rutile TiO2 codoped with 1 Al_Ti and 1 P_Ti per 8 f.u., lowest arrangement found, stress-free, space group P1, the ideal rutile cell's axes a ≤ b by PBEsol on r2SCAN+rVV10 geometries (remark: not checked against measurements) -> avg. Al Born effective charge (BEC, aa component) 3.35 e, mean Born effective charge Z*bb of Al 3.41 e, average Born effective charge of Al along the c axis 3.95 e, avg. O Born effective charge (BEC, aa component) -2.38 e, mean Born effective charge Z*bb of O -2.49 e, average Born effective charge of O along the c axis -3.03 e
[Au(NH3)2(OH)(H2O)]²⁺ in aqueous solution, square planar, singlet by ωB97M-V/SMD//B3LYP-D4 with 12 explicit outer waters -> summed IAO partial charge of the outer waters 0.43 e